Crystal & System & Theory & Lowest Wiberg bond order from Hf to the ligand's O & Highest Wiberg bond order from Hf to the ligand's O & Lowest Wiberg bond order from Hf to water & Highest Wiberg bond order from Hf to water \\
\hline
aqueous [Hf(H3SiO4)2(H2O)6]²⁺ & dodecahedral, singlet, ligand bound by 2 O, protonated at O ×6; ligand, in any protonation state: silicate & ωB97M-V/SMD//B3LYP-D4 with no outer waters & 0.75 & 0.77 & 0.31 & 0.36 \\